Simulation summary

We ran hybrid DFT (HSE06) on Sr3AlO4F (space group I4/mcm) and found that its enthalpy of formation is -3.15 eV/atom.

When Ca3Ni4Si4 (space group Immm) is calculated with DFT (r2SCAN), the ρ_calc is 4.13 g cm⁻³, the decomposition energy ΔEd (compound minus competing phases) is 39 meV/atom, the energy of cohesion is 4.54 eV/atom and the density of states at the Fermi level is 0.46 per eV per atom.

We ran r2SCAN+rVV10 on InSb3S6 (space group Cmc21) and found that its calculated Kane parameter Ep for the transition across the lowest direct bandgap is 0.89 eV.

We ran HISS on ZnGaAsS (space group R3m) and found that its HISS-predicted energy gap is 2.33 eV and its calculated HISS minimum direct gap minus fundamental gap is 0.00 eV.

When NbCoB2 (space group Pnma) is calculated with DFT (r2SCAN), the intermediate-to-maximum principal plasma frequency ratio is 0.93, the solar absorptance of a flat surface is 43 %, the light transmittance τv of a layer of thickness 200 nm under daylight illumination is 0.00 %, the −ε′/ε″ (555 nm) is 0.00, the reflectance at 555 nm is 52 % and the reflectance contrast between polarisations at 555 nm is 6 points.

We ran DFT (r2SCAN) on KDyO2 (space group R-3m) and found that its V/N is 16.0 Å^3/atom.

We ran r2SCAN+rVV10 on Cu2GeSeS2 (space group Imm2) and found that its V/N is 19.1 Å^3/atom.

When the (100) surface of Sm2RhCu (space group P21/m) is calculated with DFT (r2SCAN), the specific surface energy is 0.89 J/m^2.

We ran DFT (r2SCAN) on Ba3Ge2B6O16 (space group P-1) and found that its enthalpy of formation is -2.67 eV/atom.

We ran r2SCAN+rVV10 on the (112) surface of BaCdSe2 (space group Pnma) and found that its specific surface energy is 0.66 J/m^2.

We ran DFT (r2SCAN) on the (201) surface of CaRh2O4 (space group Pnma) and found that its specific surface energy is 1.87 J/m^2.

We ran DFT (r2SCAN) on Ag6RhF12 (space group R-3) (remark: the magnetic order is undecided) and found that its maximum local magnetic moment is 0.27 μ_B, its μ_0M_s is 0.13 T, its magnitude of the spin polarization at the Fermi level is 100 % and its energetic preference for ferromagnetism over the lowest-lying alternative ordering is 3 meV per magnetic atom.

We ran hybrid DFT (HSE06) on CeHf3O8 (space group P-1) and found that its V/N is 12.2 Å^3/atom.

We ran DFT (r2SCAN) on 12R-Ba4ZrRu3O12 and found that its G-modulus is 45 GPa and its elastic modulus is 122 GPa.

When Sr3Ta6Si4O26 (space group P-62m) is calculated with DFT (r2SCAN), the bulk elastic modulus is 95 GPa.

We ran Boltzmann equation in the hybrid HSE06 on Hf2InN (space group P63/mmc) (remark: without scattering by electrons; metallic, and in good metals electrons carry most of the heat; the lattice part leaves out scattering by electrons, so may be too high) and found that its r²SCAN Wiedemann-Franz electronic thermal conductivity κel at 300 K is 31.00 W/(m K), its ratio of maximum to minimum directional lattice thermal conductivity at 300 K from the Boltzmann transport equation with HSE06 is 2.06, its HSE06-BTE phonon thermal conductivity at 300 K, minimised over all directions is 12.15 W/(m K) and its κl,avg (HSE06, T = 300 K) is 20.7 W/(m K).

We ran hybrid DFT (HSE06) on Rb2Cu2SnTe4 (space group Fmm2) and found that its 300 K lattice thermal conductivity (LTC) along a from the Peierls–Boltzmann equation using HSE06 is 0.63 W/(m K), its lattice contribution to the thermal conductivity along b at 300 K (Boltzmann transport, HSE06 hybrid functional) is 0.29 W/(m K), its lattice part of the thermal conductivity parallel to c at 300 K (Boltzmann transport theory, HSE06 hybrid DFT) is 0.89 W/(m K), its mean free path above which phonons carry half of the heat at 300 K (Boltzmann transport, HSE06) is 11.2 nm, its orientation-averaged phonon thermal conductivity at 300 K excluding phonon-isotope scattering (BTE with the HSE06 hybrid functional) is 0.61 W/(m K) and its relative weight of the four-phonon channel in the scattering of phonons that carry heat, from HSE06-based Boltzmann transport at 300 K is 12.8 %.

We ran PBEsol, for the best-conducting or the mean polarisation on Ti4CO5 (space group C2/m) (wavelength: 633, thickness: 10) (remark: above a zero of ε1 at 1.43 eV that is too damped to count) and found that its Epl of the lowest plasmon mode (best-conducting or average polarization) is 12.01 eV.

When CaHfN2 (space group R-3m) is calculated with r2SCAN+rVV10, the V/N is 12.9 Å^3/atom.

We ran DFT (r2SCAN) on Ba2PrOsO6 (space group C2/m) and found that its ρ_calc is 7.43 g cm⁻³ and its decomposition energy ΔEd (compound minus competing phases) is -44 meV/atom.

We ran r2SCAN+rVV10 with independent particles and HSE06's gap, at 589 nm on Rb2AgRhBr6 (space group P-3m1) and found that its double refraction at 589 nm (if that is longer than the direct-gap wavelength) is 0.032 and its index of refraction at λ = 589 nm (if hν is below the direct bandgap) is 2.15.

We ran DFT (r2SCAN) on Y3Ge6N11 (space group P4bm) and found that its electronic contribution to the dielectric constant from r2SCAN is 5.35.

When CaMgZnP2 (space group P3m1) (temperature: 300) is calculated with r2SCAN+rVV10, the c-axis lattice thermal conductivity at 300 K from the Boltzmann transport equation with r2SCAN is 3.61 W/(m K).

When AgCuHgSiS4 (space group I-4) is calculated with DFT (r2SCAN), the net magnetic moment μ is 0.00 Bohr magnetons per atom.

We ran hybrid DFT (HSE06) on Bi3InSe6 (space group P21/m) and found that its calculated direct band gap is 1.26 eV.

We ran DFT (r2SCAN) on Mg2InN (space group P63/mmc) and found that its V/N is 17.0 Å^3/atom.

We ran DFT (r2SCAN) on Fe8Zn (space group I4/mmm) and found that its maximum local magnetic moment is 2.81 μ_B, its μ_0M_s is 2.29 T, its magnitude of the spin polarization at the Fermi level is 50 % and its energetic preference for ferromagnetism over the lowest-lying alternative ordering is 232 meV per magnetic atom.

We ran DFT (r2SCAN) on Sc2MgIr3 (space group P-3m1) and found that its enthalpy of formation is -0.91 eV/atom.

When ThRu2Si2 (space group I4/mmm) is calculated with DFT (r2SCAN), the frequency increase Δω of the highest Raman mode on a linear contraction of 1% is 14.3 cm^-1.

When Sn3WO6 (space group R3) is calculated with r2SCAN, of the electrons alone, at long wavelengths, the optical anisotropy Δn is 0.028 and the refractive index (RI) is 2.497.

We ran Boltzmann transport at a constant relaxation time (r2SCAN's bands fitted to HSE06's, with spin-orbit coupling) on chalcopyrite silver gallium selenide (temperature: 900, bands: hse06, doping: 19) and found that its Seebeck coefficient at 900 K and an electron concentration of 10¹⁹ cm⁻³ in the constant relaxation time approximation is -189 μV/K, its transport effective mass at an electron density of 10¹⁹ cm⁻³ and 900 K is 0.16 mₑ, its Fermi surface complexity factor at an electron concentration of 10¹⁹ cm⁻³ and 900 K is 0.8, its power factor S²σ at optimal electron doping at 900 K for a relaxation time of 10 fs is 6.7 μW/(cm K²), its best-axis power factor S²σ at optimal electron doping at 900 K for a relaxation time of 10 fs is 6.8 μW/(cm K²) and its ratio of the maximum n-type power factor along the best axis to the worst-axis power factor at the same carrier concentration and 900 K is 1.0.

We ran HSE06, on the structure from r2SCAN on Gd5C2Cl9 (space group P21/c) and found that its ion-clamped dielectric constant is 3.79.